DFT results

Crystal, Case, Functional, Remark, Activation barrier (from the adsorbed state) [eV], Transition-state energy (relative to the separated reactants) [eV], "Overall barrier (largest rise from any state to a later one, desorption included) [eV]"
OH-terminated α-cristobalite SiO₂(101) (4.9 single silanols/nm²), "etch step (*NH)(*O)2SiF + HF(g) + NH3(g) → (*O)2SiF2···*NH2 + NH3(g) (HF adding across the Si-N back bond, with NH3 as the proton's relay; NH in place of one of the site's O neighbours), 1.63 nm^2 surface supercell", r2SCAN+rVV10, this method missed its lab check on barriers; a higher saddle may lie on the way; the saddle covers only a later part of the step, 0.53, -1.10, 1.00